Computed values

We ran a photodiode's simulation (drift-diffusion, with HSE06's gap and carriers and r2SCAN+rVV10's spectrum) on orthorhombic Ca2Si [Pnma] and found that its photodiode cut-off frequency is 9.85 GHz, its efficiency-bandwidth product is 9.82 GHz, its saturation current density J_sat is 1371.5 A/cm² and its quantum efficiency η at λ = 850 nm is 100 %.